We ran PET-OMat-S (machine-learned potential) on Hf substituting for Ca in Ca2YAu2AgIn3 [Cm] (1 in 6) and found that its substitutional energy is 0.99 eV. We ran PBEsol on the (100) surface of U2SbN2 [I4/mmm] (5.7 Å film) and found that its work function is 2.99 eV. We ran PBEsol on a tetragonal Ta5Cu4Ge4(101) slab [I4/m] (6.9-Å-thick slab) and found that its γ_surf is 2.37 J/m2. We ran r2SCAN on Al5P2AsSb2 [Imm2] and found that its a is 4.091 Å, its b is 20.49 Å, its c-axis lattice parameter is 5.787 Å, its theoretical density is 3.528 g/cm^3, its nearest-neighbor distance averaged over all atoms is 2.451 Å and its average distance from P to its 4 nearest neighbors is 2.413 Å.